Calculated properties

We ran LC-ωPBE-D3(BJ)/SMD//B3LYP-D4 on the aqueous oxidation of the Si-Si bond of Si(OH)F-Si on an edge of a ten-atom cage cut from silicon and capped with H, as on a (100) face (a cluster model of silicon) by peracetic acid (3 further explicit waters, etchant at 1 mol/L, multistep oxidation) (remark: this method missed its lab check) and found that its ΔG‡ at 25 °C (maximum rise in G from the reactants or any prior minimum) is 84.6 kJ mol⁻¹ and its log10 of the pseudo-first-order Eyring rate constant per bond in s⁻¹ at 25 °C and 1 mol/L etchant is -2.0.
We ran ωB97M-V/SMD//B3LYP-D4 on the oxidation of the Si–Si bond in the silicon cluster model SiH2(OH)-SiH2OH by HO2⁻ in aqueous solution (1 M etchant, +3 explicit H2O, multi-step oxidation) (remark: this method missed its lab check) and found that its ΔG‡ at 25 °C (maximum rise in G from the reactants or any prior minimum) is 32.3 kJ mol⁻¹, its log10 of the pseudo-first-order Eyring rate constant per bond in s⁻¹ at 25 °C and 1 mol/L etchant is 7.1 and its dilute-limit log k at 25 °C (k = second-order Eyring rate constant per bond in M⁻¹ s⁻¹) is 9.9.
We ran ωB97M-V/SMD//B3LYP-D4 on neutral W–O bond hydrolysis in WO2(OH)–OWO2OH (WO3 cluster model) in water (microsolvated by 3 additional waters, hydrolysis in pure water) (remark: this method missed its lab check; the metal has fewer neighbors than in many solids, so may react far more easily than its film; the metal may hold too few waters; ωB97M-V's barriers on metals are below measured ones; forms with a further bridge, which can be much lower, were left out) and found that its ΔG‡ at 25 °C (maximum rise in G from the reactants or any prior minimum) is 52.1 kJ mol⁻¹ and its log10(k_Eyring/s⁻¹) per bond at 25 °C in pure water is 3.7.
We ran LC-ωPBE-D3(BJ)/SMD//B3LYP-D4 on H2PO4⁻-promoted hydrolytic scission of the Si–N bond of the Si3N4 model cluster Si(NHSiH3)2(NH2)-NH2 in water (extra explicit waters: 3, etchant: 1 M, mechanism: associative) (remark: this method missed its lab check; ωB97M-V's Si-N barriers are far below those from measured etch rates) and found that its ΔG‡ at 25 °C (maximum rise in G from the reactants or any prior minimum) is 56.6 kJ mol⁻¹ and its log10 of the pseudo-first-order Eyring rate constant per bond in s⁻¹ at 25 °C and 1 mol/L etchant is 2.9.
When the aqueous cleavage of the Si-N bond of SiF-NH at a corner of the cage Si4(NH)6, whose other corners bear H (a cluster model of silicon nitride) by H3PO4 (3 further explicit waters, etchant at 1 mol/L, associative path) is calculated with LC-ωPBE-D3(BJ)/SMD//B3LYP-D4 (remark: this method missed its lab check; ωB97M-V's Si-N barriers are far below those from measured etch rates), the ΔG‡ at 25 °C (maximum rise in G from the reactants or any prior minimum) is 21.0 kJ mol⁻¹ and the log10 of the pseudo-first-order Eyring rate constant per bond in s⁻¹ at 25 °C and 1 mol/L etchant is 9.1.
When H2O2-mediated V–O bond scission in the V2O5 model cluster VO(OH)2-OVO(OH)2 in water without cleavage of the etchant's O–O bond (3 additional explicit waters, etchant concentration 1 mol/L, via initial coordination of the entering group to the metal) is calculated with ωB97M-V/SMD//B3LYP-D4 (remark: this method missed its lab check; the metal has fewer neighbors than in many solids, so may react far more easily than its film; the metal may hold too few waters; ωB97M-V's barriers on metals are below measured ones; forms with a further bridge, which can be much lower, were left out), the ΔG‡ at 25 °C (maximum rise in G from the reactants or any prior minimum) is 47.9 kJ mol⁻¹ and the log10 of the pseudo-first-order Eyring rate constant per bond in s⁻¹ at 25 °C and 1 mol/L etchant is 4.4.
We ran ωB97M-V/SMD//B3LYP-D4 on the aqueous cleavage of the Si-O bond of Si(NHSiH3)2(OH)-OSiH3 (a cluster model of silicon oxynitride) by F⁻ (3 further explicit waters, etchant at 1 mol/L, associative path) (remark: this method missed its lab check) and found that its ΔG‡ at 25 °C (maximum rise in G from the reactants or any prior minimum) is 68.7 kJ mol⁻¹, its log10 of the pseudo-first-order Eyring rate constant per bond in s⁻¹ at 25 °C and 1 mol/L etchant is 0.8 and its dilute-limit log k at 25 °C (k = second-order Eyring rate constant per bond in M⁻¹ s⁻¹) is 0.8.
When the aqueous cleavage of the Si-N bond of Si(NHSiH3)3-NH2 (a cluster model of silicon nitride) by HF with acetic acid (3 further explicit waters, etchant at 1 mol/L, its parts already together, associative path) is calculated with LC-ωPBE-D3(BJ)/SMD//B3LYP-D4 (remark: this method missed its lab check; ωB97M-V's Si-N barriers are far below those from measured etch rates), the ΔG‡ at 25 °C (maximum rise in G from the reactants or any prior minimum) is 29.0 kJ mol⁻¹ and the log10 of the Eyring rate constant per bond (s⁻¹) at 25 °C and 1 M preassociated etchant is 7.7.